First-principles data

formula & system & functional & remark & result \\
\hline
OH-terminated amorphous SiO$_2$ (4.1 OH nm⁻²) & reaction O-H* + Ru(EtCp)(dmpd) → O-Ru(dmpd)* + EtCpH (Ru(EtCp)(dmpd) = (2,4-dimethylpentadienyl)(ethylcyclopentadienyl)ruthenium), 1.45 nm² of surface per supercell & r2SCAN+rVV10 & this method missed its lab check on barriers; an approximate top, which may be no true saddle; one patch of a glass that a learned potential made; the saddle may be that of another motion; the slab has a lower form & ΔE‡ (from the adsorbed state) 1.46 eV; transition-state energy relative to the separated reactants 0.22 eV \\
OH-covered wurtzite ZnO(0001) with 5.6 bridging OH groups per nm² & reaction O-H* + Sn(OMe)4 → O-Sn(OMe)3* + MeOH (first ligand exchange), slab model with a 1.08 nm² lateral cell & HSE06-D3(BJ)//r2SCAN+rVV10 & r2SCAN+rVV10 missed its lab check on barriers; other bonds change too; the polar slab has an unscreened field & transition-state energy relative to the adsorbed state 0.65 eV; max(E$_j$ − E$_i$) over all states i and later states j of the reaction path, including the desorbed state 1.21 eV \\
chlorine-passivated Si$_{0.5}$Ge$_{0.5}$(100)-(2×1) surface with a single Cl on every dimer atom & reaction Cl* + Ge2H6 → H* + GeH2(GeH3)Cl, 1.22 nm² of surface per supercell & HSE06-D3(BJ)//r2SCAN+rVV10 & r2SCAN+rVV10 missed its lab check on barriers; a lower path may exist; a lower, reacted state exists; one random arrangement of the alloy & ΔE‡ (from the adsorbed state) 1.37 eV \\
bare Ru(0001) & reaction EtI → C2H4* + I* + H* (in which further bonds part too; EtI = iodoethane), 1.01 nm² cell & RPBE//r2SCAN+rVV10 & r2SCAN+rVV10 missed its lab check on barriers; a lower path may exist; a structure isn't fully relaxed; its electronic state is in doubt & ΔE‡ (from the adsorbed state) 0.18 eV; transition-state energy relative to the separated reactants -0.23 eV \\
amorphous Al$_2$O$_3$ with no terminating surface groups & reaction SiMe3(NMe2) → SiMe3* + NMe2* (dissociative adsorption), simulation box cross-sectional area: 1.11 nm2 & r2SCAN+rVV10 & this method missed its lab check on barriers; one patch of a glass that a learned potential made & transition-state energy above the adsorbed reactants 0.43 eV; transition-state energy relative to the separated reactants -1.54 eV; reverse activation energy 0.66 eV \\
adsorbate-free Al$_{0.5}$Ga$_{0.5}$As(110) & reaction AsH3(g) → AsH2* + H* (dissociative adsorption; AsH2 goes to the Ga atom and H to the As atom) at two bonded surface atoms (bare Ga and bare As), slab model with a 1.36 nm² lateral cell & rev-vdW-DF2//r2SCAN+rVV10 & r2SCAN+rVV10 missed its lab check on barriers; one random arrangement of the alloy & transition-state energy relative to the adsorbed state 1.17 eV; transition-state energy relative to the separated reactants 0.66 eV; reverse activation energy 1.21 eV \\
(2×1)-reconstructed Si(100) carrying one Cl on every dimer atom & etch step Cl2(g) → Cl (held as an anion, near the surface but with no covalent bond to it) + Cl (on the site's own Si and its neighbour Si), with the surface's Si-Si (the named bond) parted (the first reaction of Cl2 near the Si-Si dimer bond of (*Si)2(*SiCl)SiCl), periodic surface cell, 1.18 nm² in area & rev-vdW-DF2//r2SCAN+rVV10 & r2SCAN+rVV10 missed its lab check on barriers; another bond may react more easily & ΔE‡ relative to the adsorbed state 0.55 eV; transition-state energy relative to the separated reactants 0.40 eV; reverse activation energy 0.61 eV; max_(i<j) (E$_j$ − E$_i$) along the reaction path 0.55 eV \\
amorphous SiBCN with 8% H (modelled as Si28B24N54C8H10) & reaction Si-N + HF → Si-F + H-N of one molecule with one Si-N bond, at the bond with the lowest transition state found & r2SCAN+rVV10 & barely checked against measurements; the glass is a bond-switching model; this glass's gap and easiest reactions may be those of defects; probably about 0.2 eV too low, to judge by coupled cluster on molecules; the molecule may have easier ways to react; the attacked bond doesn't fully break & reaction barrier measured from the molecule's most stable state beside the bond 0.17 eV \\
adsorbate-free GaN(11$\bar{2}$0) & reaction GaCl3(g) → GaCl2* + Cl* (dissociative adsorption; GaCl2 goes to the Ga atom and Cl to the N atom) at two bonded surface atoms (bare Ga and bare N), slab model with a 1.14 nm² lateral cell & HSE06-D3(BJ)//r2SCAN+rVV10 & r2SCAN+rVV10 missed its lab check on barriers; a lower path may exist; its electronic state is in doubt & transition-state energy relative to the adsorbed state 3.62 eV; transition-state energy relative to the separated reactants 0.25 eV \\
clean (110) surface of RuAl & etch step SF6(g) → F (on 1 Al) + SF5 (on 2 Ru), where the SF5 is held only through its F, with no bond from its S to the surface (SF6 breaking its S-F bond), periodic surface cell, 1.00 nm² in area & r2SCAN+rVV10 & not checked against measurements; r2SCAN+rVV10's magnetism here may be an artefact & ΔE‡ relative to the adsorbed state 0.31 eV; transition-state energy relative to the separated reactants 0.03 eV; reverse activation energy 3.01 eV; max_(i<j) (E$_j$ − E$_i$) along the reaction path 0.31 eV \\
bixbyite-structure In$_2$O$_3$(111) surface hydroxylated with 3.4 bridge-bonded OH per nm² & reaction O-H* + ZnCl2 → O-ZnCl* + HCl (first ligand exchange), slab model with a 1.78 nm² lateral cell & r2SCAN+rVV10 & this method missed its lab check on barriers & transition-state energy relative to the adsorbed state 2.14 eV; transition-state energy relative to the separated reactants -0.34 eV; reverse barrier relative to an intermediate state 0.49 eV; max(E$_j$ − E$_i$) over all states i and later states j of the reaction path, including the desorbed state 2.41 eV \\
amorphous MoO3 with 4.1 OH per nm² (a model of molybdenum's native oxide) & reaction Hf(NMe2)4 → Hf(NMe2)3* + NMe2* (Hf(NMe2)4 = tetrakis(dimethylamido)hafnium) at a full inhibitor layer of ethanol (bound by EtOH + OH* → C2H5O* + H2O; 3.4 per nm²), less one molecule per cell,, 1.46 nm² cell & r2SCAN+rVV10 & not checked against measurements; a structure isn't fully relaxed; from a constrained structure, not a true saddle; one patch of a glass that a learned potential made & ΔE‡ (from the adsorbed state) 0.54 eV \\
hydroxylated monoclinic ZrO2(-111), with 4.5 bridging OH per nm², carrying the product of O-H* + RuO4 → O-RuO3(OH)* & reaction RuO3(OH)* + H2 → (RuO3(OH)·H2)* (with its H-H bond parted), 1.33 nm² cell & rev-vdW-DF2//r2SCAN+rVV10 & not checked against measurements & ΔE‡ (from the adsorbed state) 0.12 eV; transition-state energy relative to the separated reactants 0.06 eV; energy change of reaction from isolated reactants to adsorbed products -2.84 eV \\
AlN(0001), with three F for every four top Al atoms & etch step *AlF + HF(g) → *AlF-F + H (on 1 N) (HF splitting its H-F bond), reactant geometry around one N of the site: r(N-Al) = 1.91, 1.91, 1.91, 1.91 Å, in-plane cell area 1.00 nm² & HSE06-D3(BJ)//r2SCAN+rVV10 & not checked against measurements; a higher saddle may lie on the way; the polar slab has an unscreened field; the saddle covers only a later part of the step & intrinsic activation barrier (referenced to the adsorbed reactants) 1.29 eV; transition-state energy relative to the separated reactants -0.10 eV \\
bare Mo(110) & reaction RuCp2 → Ru(C5H5)* + C5H5* (RuCp2 = bis(cyclopentadienyl)ruthenium), 1.12 nm² cell & r2SCAN+rVV10 & this method missed its lab check on barriers; a higher saddle may lie on the way; crowded by its periodic images; the adsorbed molecule has a nearly broken bond & ΔE‡ (from the adsorbed state) 1.03 eV \\
amorphous Si3N4 with 4.3 NH2 and 4.3 NH per nm² & reaction N-H* + HfCl4 → N-HfCl3* + HCl (first ligand exchange), slab model with a 1.16 nm² lateral cell & HSE06-D3(BJ)//r2SCAN+rVV10 & r2SCAN+rVV10 missed its lab check on barriers; a lower path may exist; its edge-sharing tetrahedra may be unusually reactive; one patch of a glass that a learned potential made & transition-state energy relative to the adsorbed state 1.17 eV; transition-state energy relative to the separated reactants -1.17 eV; reverse barrier relative to an intermediate state 0.32 eV; max(E$_j$ − E$_i$) over all states i and later states j of the reaction path, including the desorbed state 1.48 eV \\
stepped (000$\bar{1}$) surface of 4H-SiC (bilayer step height), all other surface sites capped by H & reaction SiH3* + H* → SiH2* + H2(g) (elimination from an adsorbed fragment; the group's H leaves with the other site's H, and its Si atom bonds to that site) at an atom of a step's edge and a top atom bonded to it (Si-SiH3 and C-H), slab model with a 2.62 nm² lateral cell & ωB97M-V//r2SCAN+rVV10 & not checked against measurements & E$_a$ 4.07 eV; barrier for the back reaction of the adsorbed products 1.96 eV \\
bare (111) face of copper & reaction HfCp(NMe2)3 → Hf(C5H5)(NMe2)2* + NMe2* (HfCp(NMe2)3 = (cyclopentadienyl)tris(dimethylamido)hafnium) at a full inhibitor layer of CF3COOH (bound by CF3COOH → C2O2F3* + ½ H2; 6.1 per nm²), less one molecule per cell,, 1.48 nm² of surface per supercell & r2SCAN+rVV10 & not checked against measurements; a surface atom is drawn up, over an unknown barrier; from a constrained structure, not a true saddle; the adsorbed precursor is ionized, so this holds only at about one per cell; the inhibitors move aside, over an unknown barrier & ΔE‡ (from the adsorbed state) 1.52 eV \\
bare TiN(100) slab & reaction MoO2Br2 → MoO2Br* + Br*, 1.16 nm² of surface per supercell & optB88-vdW//r2SCAN+rVV10 & r2SCAN+rVV10 missed its lab check on barriers & ΔE‡ (from the adsorbed state) 0.64 eV; transition-state energy relative to the separated reactants -3.71 eV \\
hydroxylated rutile SnO$_2$(110) with 4.7 terminal and 4.7 bridging OH groups per nm² & reaction O-H* + GaMe3 → O-GaMe2* + CH4 (first ligand exchange), slab model with a 1.29 nm² lateral cell & RPBE//r2SCAN+rVV10 & r2SCAN+rVV10 missed its lab check on barriers; a higher saddle may lie on the way; sensitive to the slab's thickness & transition-state energy relative to the adsorbed state 0.65 eV; transition-state energy relative to the separated reactants 0.85 eV; barrier for the back reaction of the adsorbed products 1.89 eV; max(E$_j$ − E$_i$) over all states i and later states j of the reaction path, including the desorbed state 0.85 eV \\
otherwise H-passivated Ge(110) surface & reaction GeH3C4H9(g) → GeH2C4H9* + H* (dissociative adsorption) at two bonded surface atoms (bare Ge and bare Ge), slab model with a 1.36 nm² lateral cell & HSE06-D3(BJ)//r2SCAN+rVV10 & r2SCAN+rVV10 missed its lab check on barriers & transition-state energy relative to the adsorbed state 0.72 eV; transition-state energy relative to the separated reactants -0.04 eV; reverse activation energy 2.05 eV; ΔE‡_overall, largest rise from any state to a subsequent one 0.72 eV \\
monoclinic HfO$_2$(001) after amination, with 3.8 bridging NH$_2$ and 3.8 bridging OH per nm² & etch step *Hf + *NH2 + HF(g) + NH3(g) → *Hf-F + NH3(g) + NH3(g) (HF turning NH2 into NH3, with NH3 as the proton's relay), periodic surface cell, 1.06 nm² in area & RPBE//r2SCAN+rVV10 & not checked against measurements; a lower path may exist; the surface is metastable, as it has a lower form & ΔE‡ relative to the adsorbed state 0.08 eV; transition-state energy relative to the separated reactants -0.30 eV; E$_{TS}$ − E$_{products}$(ads) 0.94 eV \\
amorphous Ta$_2$O$_5$ with a surface OH concentration of 4.7 per nm² & reaction O-Hf(C5H5)(NMe2)2* + H2O → O-Hf(C5H5)(NMe2)(OH)* + HNMe2 (co-reactant's ligand exchange; following O-H* + HfCp(NMe2)3 → O-Hf(C5H5)(NMe2)2* + HNMe2; the grafted Hf is bonded to one O of the surface), slab model with a 1.27 nm² lateral cell & rev-vdW-DF2//r2SCAN+rVV10 & r2SCAN+rVV10 missed its lab check on barriers; a higher saddle may lie on the way; a lower path may exist; one patch of a glass that a learned potential made; the barrier may be largely the molecule's release from another site & transition-state energy relative to the adsorbed state 0.51 eV; transition-state energy relative to the separated reactants -0.17 eV \\
bare (110) face of tungsten & reaction HfCp(NMe2)3 → C11H22HfN3* + H* (by C-H scission; HfCp(NMe2)3 = (cyclopentadienyl)tris(dimethylamido)hafnium) at a full inhibitor layer of 1,3-dimethylimidazol-2-ylidene (bound by IMe → C5H7N2* + ½ H2; 3.4 per nm²), less one molecule per cell,, 1.48 nm² of surface per supercell & rev-vdW-DF2//r2SCAN+rVV10 & not checked against measurements; its electronic state is in doubt & ΔE‡ (from the adsorbed state) 0.42 eV \\
HfF4(100) with one added HfF4 unit & ligand transfer F* + SiCl4 → Cl* + SiFCl3, which hands Cl to the added Hf atom (originally bonded to 6 F), 1.52 nm² cell & HSE06-D3(BJ)//r2SCAN+rVV10 & r2SCAN+rVV10 missed its lab check on barriers & ΔE‡ relative to the adsorbed state 0.67 eV; transition-state energy relative to the separated reactants 0.12 eV; E$_{TS}$ − E$_{products}$(ads) 0.86 eV; largest cumulative energy rise from any state to a later one on the reaction and desorption pathway 0.67 eV \\
otherwise H-terminated Al$_{0.25}$Ga$_{0.75}$N(0001) & reaction CH3* + H* → CH4(g) (recombinative desorption) at two neighbouring top atoms (Ga-CH3 and Ga-H), 3/4 ML H, 1.04 nm² supercell & HSE06-D3(BJ)//r2SCAN+rVV10 & r2SCAN+rVV10 missed its lab check on barriers; one random arrangement of the alloy & E$_a$ 2.59 eV; barrier for the back reaction of the adsorbed products 0.54 eV \\